[ωB97X-D3(BJ)] gaseous ZrO2⁻, doublet, anion of: zirconium dioxide: zero-point energy E_ZP = 0.125 eV